lithium and aluminum co-doped ZnO, rocksalt phase, at 25% and 25% of the cation sites, respectively, zero external stress, random alloy modelled by one Zn24Li12Al12O48 SQS | r²SCAN+rVV10 (remark: the same calculation in HSE06 missed its lab check) | calculated band gap (counting any defect levels) 2.93 eV
H2* → 2 H* on the (110) facet of IrAl, Al/Ir-terminated and precovered with 11.7 H per nm², surface cell area 1.02 nm² | optB88-vdW//rev-vdW-DF2 (remark: not checked against measurements) | energy of reaction with all species adsorbed separately -0.72 eV
CNH adsorbed on the Al/Cu-terminated (001) surface of η2-CuAl, indexed with b < c < a | rev-vdW-DF2 | net atoms-in-molecules (AIM) charge of the adsorbate -2.14 e | work-function difference between the surface with and without the adsorbate, one adsorbate per 1.23 nm² -0.18 eV | highest harmonic vibrational frequency of the adsorbate 3300 1/cm
MgZn3Se4 in P-43m, antimony-on-magnesium substitution, atomically ordered alloy, each species in equilibrium with its pure elemental phase | HSE06 (remark: not checked against measurements) | midgap formation energy 3.84 eV | favored charge state for the Fermi level at the gap center 1 e | E_f(q = +3, EF = E_VBM) 1.75 eV | E_f(q = +2, EF = E_VBM) 1.92 eV | E_f(q = +1, EF = E_VBM) 2.52 eV | E_f(q = 0, EF = E_VBM) 4.59 eV
product complex of the gas-phase I/acac exchange between Ni(acac)2 and SiH2I2, giving Ni(acac)I + SiH2IOC(CH3)(CHC(CH3)(O)), triplet; acac: acetylacetonate | ωB97X-D3(BJ) | length of the Ni–O bond that is cleaved in the reaction 3.49 angstrom | Mayer bond order (MBO) of the Ni–O bond cleaved during the reaction 0.00 | length of the Si–I bond that is cleaved in the reaction 3.86 angstrom | Mayer bond order (MBO) of the Si–I bond cleaved during the reaction 0.05 | d(Ni–I) for the bond formed by the reaction 2.52 angstrom | Ni-I Mayer bond order (bond formed by the reaction) 0.84
T-phase (P42/nmc) HfO2 (112) film with 8 layers of metal ions and vacuum on both sides, planes indexed in a 3.6 Å × 3.6 Å × 5.2 Å cell, peroxide-type O adatom coverage of 1 per 36 Å² cell on each face | r²SCAN+rVV10 (remark: not checked against measurements) | surface relaxation of the metal-layer spacing d_1,2 compared with the bulk crystal (first layer outermost, mean of both surfaces) -14.4 % | surface relaxation of the metal-layer spacing d_2,3 compared with the bulk crystal (first layer outermost, mean of both surfaces) 6.2 % | surface relaxation of the metal-layer spacing d_3,4 compared with the bulk crystal (first layer outermost, mean of both surfaces) 2.0 % | surface relaxation of the metal-layer spacing d_4,5 compared with the bulk crystal (first layer outermost, mean of both surfaces) -3.3 %
α-cristobalite SiO2(101) bearing 4.9 Si–H bonds per nm², recoil ejection of Si from the surface, kick along the outward normal to the Si atom, which has 4 Si-O bonds to the surface and lies 2.36 Å below the highest atom, 1.63 nm² cell at 0 K, one trajectory after a recoil of 30.41 eV, the departing fragment being the kicked atoms with any ligands that hung on them, less any that have broken away | r²SCAN molecular dynamics | local magnetic moment of the ejected fragment (atomic spheres) at 37.11 fs 0.18 μB | local magnetic moment of the ejected fragment (atomic spheres) at 46.88 fs 0.26 μB | local magnetic moment of the ejected fragment (atomic spheres) at 60.88 fs 0.22 μB | local magnetic moment of the ejected fragment (atomic spheres) at 97.14 fs 0.22 μB | local magnetic moment of the ejected fragment (atomic spheres) at 127.14 fs 0.16 μB
aqueous half-reaction [GeF(OH)3(H2O)] + 2 H⁺ + 2 e⁻ ⇌ [GeF(OH)(H2O)2] + H2O | ωB97M-V/SMD//B3LYP-D4 with no outer waters (remark: this method missed its lab check; the method's mean absolute error on like measurements is 0.49 V) | standard half-cell reduction potential versus SHE -0.21 V